Simulation summary

With transition-state theory on rev-vdW-DF2//r²SCAN+rVV10, we obtain for the etch step (*Si)2SiI2 → the surface without it + SiI2(g) (SiI2 leaving; once the site has reacted with 1 HI) on Si(111), with one H on each top Si atom (1.15 nm² cell) (remark: r2SCAN+rVV10 missed its lab check on barriers; the products lie above the transition state; the saddle may be that of another motion) a log10(k/s⁻¹) for barrier crossing at 25 °C of -20.0, a log10(k/s⁻¹) for barrier crossing at 250 °C of -5.4 and a log10(k/s⁻¹) for barrier crossing at 600 °C of 2.4.
Calculations on the reaction SiH2I2 → SiH2I* + I* (dissociative adsorption) on TiN(100) clean surface (1.16 nm² simulation cell) with transition-state theory on r²SCAN+rVV10 (remark: this method missed its lab check on barriers; a barrierless path may exist; its electronic state is in doubt) yield a log₁₀ of the first-order rate constant for reaction from the adsorbed state, in s⁻¹, at 100 °C of 11.0, a log₁₀ of the first-order rate constant for reaction from the adsorbed state, in s⁻¹, at 200 °C of 11.3, a log₁₀ of the first-order rate constant for reaction from the adsorbed state, in s⁻¹, at 300 °C of 11.4 and a log₁₀ of the first-order rate constant for reaction from the adsorbed state, in s⁻¹, at 400 °C of 11.5.
With transition-state theory on HSE06-D3(BJ)//r²SCAN+rVV10, we obtain for the etch step (*O)SiF3 + Cl(g) → *O• + SiClF3(g) (Cl• breaking the last Si-O back bond, from the Si side; once the site has reacted with 1 HF) on amorphous SiO2 with 4.1 F per nm² (at a site where one Si atom starts bonded to F at 1.56, F at 1.56, F at 1.57, O at 1.60 Å, 1.45 nm² cell) (remark: this method missed its lab check on barriers; one patch of a glass that a learned potential made; one site of one small amorphous model; semilocal DFT tends to lower or remove radicals' barriers; the products lie above the transition state; the surface is metastable, as it has a lower form) a log10 of the first-order rate constant in s⁻¹ for reaction of the adsorbed reactant at 25 °C of -7.3 and a log10 of the first-order rate constant in s⁻¹ for reaction of the adsorbed reactant at 250 °C of 0.9.
Calculations on the reaction O-H* + O-Al(NMe2)2* → (O)2Al(NMe2)* + HNMe2 (later ligand exchange; following O-H* + Al(NMe2)3 → O-Al(NMe2)2* + HNMe2; the grafted Al is bonded to one O and one OH of the surface) on hydroxylated α-Al₂O₃(0001) slab carrying 15.3 bridging OH groups per square nanometre (computational cell spanning 1.37 nm^2) with transition-state theory on r²SCAN+rVV10 (remark: this method missed its lab check on barriers; the products lie above the transition state) yield a log₁₀(kf / s⁻¹) from the initial state, T = 100 °C of 8.8, a log₁₀(kf / s⁻¹) from the initial state, T = 200 °C of 9.6, a log₁₀(kf / s⁻¹) from the initial state, T = 300 °C of 10.1 and a log₁₀(kf / s⁻¹) from the initial state, T = 400 °C of 10.4.
Calculations on the etch step (*N)2(*NH)SiH + HF(g) + HF(g) → (*N)2SiHF···*NH2 + HF(g) (HF adding across the Si-N back bond (to *NH), with a second HF as the proton's relay) on Si-H/NH-terminated β-Si₃N₄(0001) at 6.0 and 6.0 nm⁻² respectively (lateral cell size: 1.50 nm²) with transition-state theory on r²SCAN+rVV10 (remark: this method missed its lab check on barriers; the products lie above the transition state) yield a base-10 logarithm of the first-order rate constant in s⁻¹ for reaction of the adsorbed reactant at 25 °C of 1.6, a base-10 logarithm of the first-order rate constant in s⁻¹ for reaction of the adsorbed reactant at 250 °C of 6.0 and a base-10 logarithm of the first-order rate constant in s⁻¹ for reaction of the adsorbed reactant at 600 °C of 8.2.
With transition-state theory on rev-vdW-DF2//r²SCAN+rVV10, we obtain for the reaction O-H* + O-Sn(OMe)3* → (O)2Sn(OMe)2* + MeOH (later ligand exchange; following O-H* + Sn(OMe)4 → O-Sn(OMe)3* + MeOH; the grafted Sn is bonded to one O and one OH of the surface) on hydroxylated rutile-SnO₂(110) carrying 4.7 terminal OH nm⁻² and 4.7 bridging OH nm⁻² (1.29 nm² simulation cell) (remark: r2SCAN+rVV10 missed its lab check on barriers; a lower path may exist; sensitive to the slab's thickness; the products lie above the transition state; the starting surface has a lower form) a log10 of the rate constant in s⁻¹ at 100 °C of 7.6, a log10 of the rate constant in s⁻¹ at 200 °C of 8.7, a log10 of the rate constant in s⁻¹ at 300 °C of 9.4 and a log10 of the rate constant in s⁻¹ at 400 °C of 9.9.
With transition-state theory on RPBE//r²SCAN+rVV10, we obtain for the reaction O-H* + O-TiBr3* → (O)2TiBr2* + HBr (later ligand exchange; following O-H* + TiBr4 → O-TiBr3* + HBr; the grafted Ti is bonded to one O and one OH of the surface) on hydroxylated anatase TiO₂(001) surface with a terminal OH density of 4.7 nm⁻² (1.28 nm² simulation cell) (remark: r2SCAN+rVV10 missed its lab check on barriers) a log10 of the rate constant in s⁻¹ at 100 °C of 9.3, a log10 of the rate constant in s⁻¹ at 200 °C of 10.0, a log10 of the rate constant in s⁻¹ at 300 °C of 10.4 and a log10 of the rate constant in s⁻¹ at 400 °C of 10.7.
With transition-state theory on rev-vdW-DF2//r²SCAN+rVV10, we obtain for the reaction WF6 → WF5* + F* (dissociative adsorption) on Pt(111) clean surface (1.07 nm² simulation cell) (remark: r2SCAN+rVV10 missed its lab check on barriers; a higher saddle may lie on the way; its electronic state is in doubt) a log₁₀ of the first-order rate constant for reaction from the adsorbed state, in s⁻¹, at 300 °C of 1.5 and a log₁₀ of the first-order rate constant for reaction from the adsorbed state, in s⁻¹, at 400 °C of 3.0.
With transition-state theory on RPBE//r²SCAN+rVV10, we obtain for the reaction O-H* + AlHMe2 → O-AlMe2* + H2 (first ligand exchange) on hydroxylated monoclinic HfO₂(1̄11) surface bearing 2.3 terminal OH and 2.3 bridging OH per nm² (computational cell spanning 1.31 nm^2) (remark: r2SCAN+rVV10 missed its lab check on barriers) a log10 of the first-order rate constant in s⁻¹ for barrier crossing from the adsorbed state at 100 °C of 6.4, a log10 of the first-order rate constant in s⁻¹ for barrier crossing from the adsorbed state at 200 °C of 8.0, a log10 of the first-order rate constant in s⁻¹ for barrier crossing from the adsorbed state at 300 °C of 9.0 and a log10 of the first-order rate constant in s⁻¹ for barrier crossing from the adsorbed state at 400 °C of 9.7.
Calculations on the reaction AlCl3(g) + H* → AlCl2* + HCl(g) (exchange with a surface group; the molecule's Cl atom bonds to the surface group's H atom, and the rest of the molecule stays on the surface) at a surface N atom on H-precovered InN(0001̄) (H on 3 of every 4 surface atoms, 1.30 nm² slab cell) with transition-state theory on HSE06-D3(BJ)//r²SCAN+rVV10 (remark: not checked against measurements; the products lie above the transition state) yield a log₁₀ of the first-order rate constant for reaction from the adsorbed state, in s⁻¹, at 400 °C of -8.4, a log₁₀ of the first-order rate constant for reaction from the adsorbed state, in s⁻¹, at 550 °C of -4.3 and a log₁₀ of the first-order rate constant for reaction from the adsorbed state, in s⁻¹, at 700 °C of -1.4.
With transition-state theory on r²SCAN+rVV10, we obtain for the reaction GaCl3(g) → GaCl2* + Cl* (dissociative adsorption; GaCl2 goes to the Ge rest atom and Cl to the Ge adatom) at an adatom and the nearest rest atom (bare Ge and bare Ge) on clean Ge(111)-(2×2) adatom reconstruction (1.66 nm² simulation cell) (remark: this method missed its lab check on barriers) a log₁₀ of the first-order rate constant for reaction from the adsorbed state, in s⁻¹, at 300 °C of 9.0, a log₁₀ of the first-order rate constant for reaction from the adsorbed state, in s⁻¹, at 400 °C of 9.5 and a log₁₀ of the first-order rate constant for reaction from the adsorbed state, in s⁻¹, at 500 °C of 9.9.
With transition-state theory on rev-vdW-DF2//r²SCAN+rVV10, we obtain for the reaction Cl* + H* → HCl(g) (recombinative desorption) at two bonded surface atoms (Ga-Cl and As-H) on otherwise bare GaAs(110) (1.35 nm² simulation cell) (remark: r2SCAN+rVV10 missed its lab check on barriers) a log10 of the rate constant in s⁻¹ at 400 °C of 4.1, a log10 of the rate constant in s⁻¹ at 550 °C of 5.7 and a log10 of the rate constant in s⁻¹ at 700 °C of 6.9.
Calculations on the reaction Ga(CH3)2* → GaCH3* + CH3* (decomposition of an adsorbed fragment; the group's CH3 moves to a surface Al atom that is three or more bonds from its site, and its Ga atom bonds to a surface N atom that is two bonds from its site) at two bonded surface atoms (Al-H and N-Ga(CH3)2) on otherwise bare AlN(101̄0) (1.23 nm² simulation cell) with transition-state theory on RPBE//r²SCAN+rVV10 (remark: r2SCAN+rVV10 missed its lab check on barriers) yield a log10 of the rate constant in s⁻¹ at 1100 °C of 11.3, a log10 of the rate constant in s⁻¹ at 1350 °C of 11.4 and a log10 of the rate constant in s⁻¹ at 1600 °C of 11.5.
With transition-state theory on r²SCAN+rVV10, we obtain for the etch step (*N)(*O)2Si(NH2) + HF(g) + HF(g) → (*N)(*O)SiF(NH2) + *OH + HF(g) (HF breaking the Si-O back bond, with a second HF as the proton's relay) on NH₂/OH/NH-terminated a-Si₂N₂O (1.7, 3.4 and 3.4 groups/nm², respectively) (reacting Si: initial d(Si-O) = 1.63, 1.64 Å, d(Si-N) = 1.71, 1.72 Å, 1.63 Å bond broken, 1.18 nm² supercell) (remark: this method missed its lab check on barriers; a higher saddle may lie on the way; its edge-sharing tetrahedra may be unusually reactive; one patch of a glass that a learned potential made; one site of one small amorphous model; the products lie above the transition state; the surface is metastable, as it has a lower form) a base-10 logarithm of the first-order rate constant in s⁻¹ for reaction of the adsorbed reactant at 25 °C of -8.6, a base-10 logarithm of the first-order rate constant in s⁻¹ for reaction of the adsorbed reactant at 250 °C of 0.4 and a base-10 logarithm of the first-order rate constant in s⁻¹ for reaction of the adsorbed reactant at 600 °C of 5.3.
With transition-state theory on HSE06-D3(BJ)//r²SCAN+rVV10, we obtain for the reaction SiH2Cl* → SiH2* + Cl* (decomposition of an adsorbed fragment; the group's Cl moves to a surface Si atom that is three or more bonds from its site, and its Si atom bonds to a surface Si atom that is two bonds from its site) at the two atoms of one dimer (Ge-SiH2Cl and Ge-Cl) on clean Si(001)-(2×1) apart from the reaction site (2.36 nm² simulation cell) (remark: r2SCAN+rVV10 missed its lab check on barriers; a state with two lone dangling bonds may have a lower, spin-polarized form; the reference surface relaxed to a lower form) a log10 of the rate constant in s⁻¹ at 400 °C of 7.9, a log10 of the rate constant in s⁻¹ at 600 °C of 8.8 and a log10 of the rate constant in s⁻¹ at 800 °C of 9.3.
Calculations on the reaction C2H5* + H* → C2H6(g) (recombinative desorption) at two bonded surface atoms (In-C2H5 and As-H) on otherwise clean InAs(110) (1.57 nm² cell) with transition-state theory on r²SCAN+rVV10 (remark: this method missed its lab check on barriers) yield a log10 of the rate constant in s⁻¹ at 400 °C of 2.5, a log10 of the rate constant in s⁻¹ at 550 °C of 4.4 and a log10 of the rate constant in s⁻¹ at 700 °C of 5.7.